Calculated properties

| crystal | symmetry | system | method | lowest optical phonon at the zone centre (negative if imaginary) [cm⁻¹] |
|---|---|---|---|---|
| CuAu-ordered Ga2SbAs | P-4m2 | +2.25% biaxial strain in the (100) plane | revTPSS | 50.26 |